DFT results

5-layer stack of WSe2 in AbA BcB CaC BcB CbC stacking, sites lettered from the bottom, anions in capitals; rev-vdW-DF2 (remark: not checked against measurements); spacing between the facing atomic planes of layers 1 and 2 (from the bottom): 3.184 Å; spacing between the facing atomic planes of layers 2 and 3 (from the bottom): 3.185 Å; spacing between the facing atomic planes of layers 3 and 4 (from the bottom): 3.186 Å; spacing between the facing atomic planes of layers 4 and 5 (from the bottom): 3.177 Å
amorphous InGaZnO4, O atom (neighbours Ga at 1.85 Å (which has 5 O), In at 2.18 Å (6 O), In at 2.27 Å (6 O), In at 2.45 Å (4 O); 2.81 Å from the defect) at interstitial H (charge -1; as H on metal; nearest metals In at 1.8 Å, Zn at 2.0 Å, Ga at 2.9 Å, Ga at 3.0 Å and Ga at 3.2 Å); DFT-r2SCAN (remark: not checked against measurements; a learned potential made the glass; usually not the lowest form at this charge; includes a lasting rearrangement of the glass; without the cell's charged background, about 0.2 eV higher per unit of positive charge; with the core hole its sign may differ); initial-state O 1s binding-energy shift (relative to its element's mean in the defect-free film): 0.20 eV; initial-state O 1s binding-energy shift (relative to the same atom without the defect): 0.28 eV
gas-phase reaction Sb(NiPr2)3 → SbH(NiPr2)2 + iPrN=CMe2; PBE0-D3(BJ) (remark: not checked against measurements); reaction enthalpy at 298 K: 66.0 kJ/mol; reaction entropy at 298 K and 1 bar: 232 J/(mol K)
gas-phase dissociation SnH3(iPr) → SnH3 + iPr; r2SCAN-D4//ωB97X-D3(BJ) (remark: not checked against measurements); bond dissociation energy at 0 K: 2.26 eV